Within r2SCAN, a Zn atom (bonded to 4 O; 3.11 Å from the defect) at interstitial H (charge -1; as H on metal; nearest metals In at 1.9 Å, In at 2.0 Å, In at 2.9 Å, Zn at 3.1 Å and Zn at 3.4 Å) in amorphous indium zinc oxide with an atomic In:Zn ratio of 5:1 (remark: such values missed their lab check; a learned potential made the glass; usually not the lowest form at this charge; the sign means little, as η is near 1) is found to have a C_Q (e²qQ/h) of ⁶⁷Zn of -21.6 MHz and a η_Q of 0.94.